Computed values

r²SCAN+rVV10 predicts that YBr$_3$ [P6$_3$/mmc, no. 194] has a chain–chain binding energy E$_{bind}$ of 84 meV/Å and a chain binding energy excluding the van der Waals correction of 16 meV/Å.
rev-vdW-DF2 gives GeCl$_2$ [Pnma, no. 62] a chain–chain binding energy E$_{bind}$ of 173 meV/Å.
r²SCAN+rVV10 gives demicheleite-(I) (BiSI) a chain–chain binding energy E$_{bind}$ of 311 meV/Å.
rev-vdW-DF2 predicts that In(NO$_2$)Cl$_2$ [C2/c, no. 15] has a chain–chain binding energy E$_{bind}$ of 102 meV/Å.
r²SCAN+rVV10 predicts that GeBrF [P212121] has a chain–chain binding energy E$_{bind}$ of 211 meV/Å.
r²SCAN+D4 predicts that GeSF2 [Cmc21] has a chain–chain binding energy E$_{bind}$ of 81 meV/Å.